optB88-vdW//rev-vdW-DF2 gives CCHCHCC on Mo(111) (remark: the same calculation in rev-vdW-DF2 missed its lab check) an energy of formation from CH<sub>4</sub>(g) and H<sub>2</sub>(g) of 4.44 eV.
r²SCAN+rVV10//rev-vdW-DF2 gives CH<sub>3</sub>NC(CH<sub>3</sub>)NCH on Ru(0001) (remark: the same calculation in rev-vdW-DF2 missed its lab check) a formation energy relative to CH<sub>4</sub>(g), NH<sub>3</sub>(g) and H<sub>2</sub>(g) of 3.67 eV.
DD-PBE0 predicts that one absorbed water molecule (undissociated or split into a hydroxyl pair) in amorphous InGaZnO<sub>4</sub> prepared at a cooling rate of 270 K/ps (at a site beside a void where it rests at charge 0 as two hydroxyls, with O bonded to Zn at 2.00 Å, Zn at 2.06 Å, Ga at 2.11 Å, and O bonded to Zn at 2.06 Å, In at 2.11 Å, Fermi level at the conduction band minimum, against water vapour) (remark: a learned potential made the glass; not checked against measurements, and a related check on crystals missed; without dispersion; one site in one model) has a formation energy in charge state 0 of -1.15 eV.
optB88-vdW//rev-vdW-DF2 predicts that Rh(CH<sub>2</sub>CHCH)(CO)<sub>2</sub> on Rh(111) (remark: the same calculation in rev-vdW-DF2 missed its lab check) has a formation energy taking Rh(s), CH<sub>4</sub>(g), H<sub>2</sub>O(g) and H<sub>2</sub>(g) as the reference states of 4.63 eV.